DFT results

MgAs2O6 (Cmmm) was studied in PBE (remark: doubtful: it includes the strain energy of another functional's geometry), where its heat of formation equals -1.28 eV per atom. LiInS2 (P3m1) was studied in MS2 (remark: doubtful: it includes the strain energy of another functional's geometry), where its heat of formation equals -0.70 eV per atom. Within HSE06@PBE, a sheet of BiSb3Se6 is found to have a valence band maximum below the vacuum level of 5.71 eV. An isolated sheet of InSb3Se6 was studied in PBE+D3(BJ), where its theoretical electronic band gap equals 0.61 eV.